Relaxed structures from a DFT study of perovskite SrTiO3 with 2 Nb for Ti and 1 Sr vacancy in 4 formula units; lowest arrangement found, stress-free

They can include metastable forms, forms that only their symmetry keeps from distorting, and reference structures, such as a clean host or a free molecule. Many lattices were held, and may come from another functional. Learned potentials proposed many of the starting structures, and made any amorphous part.

A crystal, started in the perovskite structure (Nb2Sr3Ti2O12), relaxed in PBEsol with the lattice free:
{"group": "C2", "cell": {"a": 7.788, "b": 7.898, "c": 7.847, "beta": 90.01}, "sites": [["Nb", "4c", 0.2497, 0.7444, 0.7376], ["O", "4c", 0.001, 0.2678, 0.7353], ["O", "4c", 0.0013, 0.7503, 0.2188], ["O", "4c", 0.2258, 0.2538, 0.998], ["O", "4c", 0.2282, 0.7521, 0.4969], ["O", "4c", 0.2465, 0.5041, 0.7587], ["O", "4c", 0.247, 0.5063, 0.2405], ["Sr", "2a", 0, 0.4945, 0], ["Sr", "2a", 0, 0.9958, 0], ["Sr", "2b", 0, 0.4954, 0.5], ["Ti", "4c", 0.2498, 0.242, 0.7542]]}
